r²SCAN predicts that BaNiC2 in No. 38 has a mean atomic volume of 16 Å³ per atom.
r²SCAN gives GaSnIrS2 in No. 8 a Bader partial charge averaged over Ga sites of 0.95 e, a Bader partial charge averaged over Sn sites of 1.12 e, a Bader partial charge averaged over Ir sites of -0.40 e and a Bader partial charge averaged over S sites of -0.83 e.
r²SCAN predicts that TaRh5Al4 in No. 123 has a DOS at the Fermi level (SOC included) of 0.26 per eV per atom and a cohesive energy E_c including the spin-orbit interaction of 5.86 eV/atom.
r2SCAN+rVV10 predicts that BaSrPd in No. 156 has a CIELAB lightness of 73, a CIELAB a* of 0.00, a yellowness (b*) of 3 and a CIELAB chroma C* of 3.
r2SCAN shifted to the HSE06 gap gives Li2GeSe3 in No. 9 a refractive index at 589 nm for light polarized at 6° to a of 2.46, a n_b(589 nm) of 2.54 and a refractive index at 589 nm nearly normal to the ab plane of 2.66.
r2SCAN+U gives Sr3Fe2MoO9 in No. 164 a net spin moment of 0.0 μ_B/atom.
r²SCAN gives Ba4AuZn3 in Pmm2 a per-atom electron population of the occupied Ba(5p) states of 6.0, an occupied Ba 5p band centre relative to E_F of -14.33 eV, a per-atom electron population of the occupied Au(5d) states of 9.8, an occupied Au 5d band centre relative to E_F of -4.57 eV, a per-atom electron population of the occupied Zn(3d) states of 10 and an occupied Zn 3d band centre relative to E_F of -7.24 eV.
r²SCAN predicts that LiTbCu2P2 in No. 164 has a per-atom electron population of the occupied Tb(5d) states of 2.3, a per-atom electron population of the occupied Cu(3d) states of 9.7, an occupied Cu 3d band centre relative to E_F of -3.73 eV, a per-atom electron population of the occupied P(3p) states of 4.2 and an occupied P 3p band centre relative to E_F of -4.02 eV.
r²SCAN gives Ni2Rh6Ga in No. 15 a mean atomic volume of 13 Å³ per atom.
r²SCAN predicts that GdCoIn5 in No. 123 has a rigidity modulus of 40.8 GPa, a Young's modulus of elasticity of 103 GPa, a Poisson ratio of 0.26, a ρ_calc of 8.45 g/cm³, a bulk modulus of 71.7 GPa and a universal anisotropy of 0.08.
r²SCAN gives the 99Ru Mössbauer spectrum of TaRu2 in Pnma an average isomer shift relative to Ru metal of -0.08 mm/s.
r²SCAN gives Y5In3 in I4/mcm a net spin moment of 0.1 μ_B/atom.
r²SCAN gives Mg3Ni2PtIn3 in No. 189 a per-atom electron population of the occupied Ni(3d) states of 9.0, an occupied Ni 3d band centre relative to E_F of -1.50 eV, a per-atom electron population of the occupied Pt(5d) states of 9.4, an occupied Pt 5d band centre relative to E_F of -3.60 eV, a per-atom electron population of the occupied In(5s) states of 1.4 and an occupied In 5s band centre relative to E_F of -5.94 eV.
r²SCAN predicts that K3AcPu2O9 in No. 156 has a conduction-band effective mass of 30.00 m_0.
r²SCAN gives Ta2Pd5Pt5 in No. 12 a ρλ figure of merit along the worst transport axis of 24.2 ×10⁻¹⁶ Ω m².
r2SCAN shifted to the HSE06 gap predicts that K2Dy4Cu4S9 in No. 12 has a refractive index at 589 nm for light polarized at 21° to a of 2.61, a n_b(589 nm) of 2.64 and a RI at 589 nm (41° from the c axis) of 2.78.